Simulation summary

Calculations on Cs2SrSn2Se4 (C2/m) with r2SCAN+rVV10 shifted to the HSE06 gap yield an α at 589 nm (direct transitions only) of 11 per μm.

Calculations on the 197Au Mössbauer spectrum of La2Cu3AuSn4 (P-4m2) with r2SCAN yield an Au quadrupole splitting of -0.78 mm/s, a main component Vzz of the EFG tensor at Au of -7.38 ×10²¹ V/m² and an Au quadrupolar asymmetry parameter ηQ of 0.00.

With r2SCAN+SOC, we obtain for Lu2MoO6 (C2/c) an intrinsic carrier concentration at 900 K of 5.1e+15 cm⁻³.

With r2SCAN+U+rVV10 shifted to the HSE06 gap, we obtain for Fe2SbCl8 (C2/m) an ideal solar conversion efficiency of a 0.5 micron thick PV cell without phonon-assisted absorption of 5.0 %.

With r2SCAN with HSE06 band edges, we obtain for the gallium self-interstitial in Ga2AlN3 (Imm2) (optimal growth conditions for forming the defect) a formation energy with the Fermi level at midgap of 5.01 eV.

With r2SCAN+SOC, we obtain for CsMnScCl6 (P312) a MAE of -0.0010 meV per magnetic atom.

Calculations on SrIrAs (P213) with r2SCAN yield an absolute value of the nuclear quadrupole coupling constant of iridium of 481 MHz and a highest-frequency Ir NQR line of 240 MHz.

Calculations on LaZnGe (I41md) with r2SCAN yield an average volume per atom of 23.1 Å³ per atom.

With r2SCAN+rVV10, we obtain for C44H28LiN4 (P-1) an E_hull of 206 meV/atom, a cohesive energy (E_coh) of 5.48 eV/atom and a ρ_calc of 1.38 g cm⁻³.

Calculations on the oxygen–carbon complex (O_N–C_N) in sinoite (disilicon dinitride oxide) with HSE06 (remark: C_N–O_N(0) is lower with its parts further apart) yield a complex binding energy for Fermi energy at mid-gap (positive means attraction) of 0.95 eV and a complex binding energy for neutral defects (positive means attraction) of 2.93 eV.

With r2SCAN+SOC, we obtain for Hf2CoIr (P4/mmm) an orbital moment of Hf for c-axis magnetisation of -0.021 Bohr magnetons, an orbital moment of Ir for c-axis magnetisation of 0.032 Bohr magnetons, a Hf orbital magnetic moment (spin quantization axis along a) of -0.004 Bohr magnetons and an Ir orbital magnetic moment (spin quantization axis along a) of 0.024 Bohr magnetons.

With r2SCAN, we obtain for the Mössbauer hyperfine parameters of 197Au in Y3NiAu (C2/m) an Au quadrupole splitting of -1.10 mm/s, a main component Vzz of the EFG tensor at Au of -9.89 ×10²¹ V/m² and an Au quadrupolar asymmetry parameter ηQ of 0.53.

With r2SCAN, we obtain for TaNbNi4Ir2 (Amm2) a main component Vzz of the EFG tensor at Ir of 15.5 ×10²¹ V/m², an Ir quadrupolar asymmetry parameter ηQ of 0.19, an absolute value of the nuclear quadrupole coupling constant of iridium of 306 MHz and a highest-frequency Ir NQR line of 154 MHz.

With r2SCAN, we obtain for Sc12Co6In (Im-3) a mean spins by Hirshfeld partitioning (Co) of 0.70 μB.

Calculations on a magnesium-on-niobium antisite defect in columbite-type magnesium metaniobate with r2SCAN with HSE06 band edges (remark: further charges may be stable) yield a zero-phonon energy for hole capture at a centre of charge -3 of 2.66 eV.

Calculations on SrMgPt2Ge2 (P-3m1) with r2SCAN yield a main component Vzz of the EFG tensor at Pt of 15.3 ×10²¹ V/m² and a Pt quadrupolar asymmetry parameter ηQ of 0.00.

With r2SCAN+rVV10, we obtain for AgAuTe2Se2 (P2/c) a main component Vzz of the EFG tensor at Au of 22.9 ×10²¹ V/m², an Au quadrupolar asymmetry parameter ηQ of 0.10, an absolute value of the nuclear quadrupole coupling constant of gold of 303 MHz and a highest-frequency Au NQR line of 152 MHz.

Calculations on Na2Se2O7 (P-1) (at 300 K) with r2SCAN yield a lattice heat conductivity of 1.1 W/m-K, a kL (no isotope scattering) of 1.1 W/m-K, a lattice contribution to the thermal conductivity with 100 nm grains of 0.99 W/m-K, a thermal diffusivity of the lattice of 0.49 mm²/s and a heat-capacity-weighted anharmonic phonon linewidth as a percentage of frequency of 5.2.

With HSE06, we obtain for chlorine replacing nitrogen in Al0.5N0.5 glass (remark: this method failed its lab check in oxides; a learned potential made the glass; the carrier often lies away from the defect) a site-to-site standard deviation of the ε(+1/0) transition level relative to the valence band maximum of 0.42 eV.

Calculations on manganese replacing calcium in CaAcAgTe3 (P21/m) (optimal growth conditions for forming the defect) with r2SCAN+rVV10 with HSE06 band edges (remark: further charges may be stable) yield a defect formation energy at the valence band maximum (q = +1) of 0.56 eV and a defect formation energy at the valence band maximum (q = 0) of 0.36 eV.

With r2SCAN, we obtain for Sr5Si2P (I4/mcm) an average volume per atom of 30.9 Å³ per atom.

With r2SCAN, we obtain for Sr5Ge2Sb (I4/mcm) a Ge 4s electron count per atom (filled states) of 1.7, a mean energy of the filled germanium 4s states measured from the valence band edge of -7.77 eV, a Ge 4p electron count per atom (filled states) of 4.0, a mean energy of the filled germanium 4p states measured from the valence band edge of -1.49 eV, a Sb 5s electron count per atom (filled states) of 1.8 and a mean energy of the filled antimony 5s states measured from the valence band edge of -9.07 eV.

Calculations on the Si0.4375Ge0.5625/Si0.875Sn0.125 heterojunction, coherently strained to (001)-oriented Ge with HSE06+SOC (remark: the electron barrier from the first layer into the second missed its lab check) yield an electron barrier from the first layer into the second layer of -0.189 eV, a hole barrier from the first layer into the second layer of 0.219 eV and a calculated energy gap of the second layer of 0.733 eV.

Calculations on the oxygen self-interstitial in La3AgO6 (P2/m) (in equilibrium with the host's decomposition products) with r2SCAN with HSE06 band edges yield a defect formation energy at the valence band maximum (q = +2) of -0.23 eV and a defect formation energy at the valence band maximum (q = +1) of 0.62 eV.

Calculations on Ge4Se3S (P-1) with HSE06+SOC yield a relaxation-time-normalized electrical conductivity of the undoped crystal at 600 K of 1.1e-05 ×10¹⁸ per Ω m s.

With r2SCAN, we obtain for the Mössbauer hyperfine parameters of 193Ir in Zr12IrIn3 (P4/mmm) an Ir quadrupole splitting of 1.15 mm/s, a main component Vzz of the EFG tensor at Ir of 7.45 ×10²¹ V/m² and an Ir quadrupolar asymmetry parameter ηQ of 0.00.

Calculations on HgMnF6 (R-3) with r2SCAN+U yield an absolute value of the nuclear quadrupole coupling constant of manganese of 1.50 MHz and a highest-frequency Mn NQR line of 0.451 MHz.

Calculations on MoFe14Ge (Cmmm) with r2SCAN+SOC yield a MCA constant of 0.31 MJ/m³, a MAE of 0.027 meV per magnetic atom, an anisotropy field of 0.37 T, a magnetic hardness parameter of 0.30 and a BH_max limit of 519 kJ/m³.

With HSE06, we obtain for an interstitial silver atom in Al0.2857Mg0.1429O0.5714 glass (site average) (remark: this method failed its lab check; a learned potential made the glass; only 2 of 6 sites gave a value) an Anderson effective correlation energy U for the +2 charge state of 0.48 eV.

Calculations on CrSi on Si(111), with segregated Ti with r2SCAN yield an interface energy E_int of 0.33 J/m².

With r2SCAN+rVV10, we obtain for BaAuS6 (P-1) a main component Vzz of the EFG tensor at Au of 27.9 ×10²¹ V/m² and an Au quadrupolar asymmetry parameter ηQ of 0.37.

With r2SCAN+rVV10, we obtain for mercury(II) amidochloride (Pmma) (temperature: 300 K) a heat-capacity-weighted anharmonic phonon linewidth as a percentage of frequency of 5.9.